| Formula | Space group | Case | Theory | Surface energy per unit area [J/m²] |
|---|---|---|---|---|
| monoclinic Lu2O3 | C2/m | (100) surface, 17.9 Å film | DFT (r2SCAN) | 1.39 |
| CuPt4 (100) surface | I4/m | 9.1-Å-thick slab | DFT (PBEsol) | 2.58 |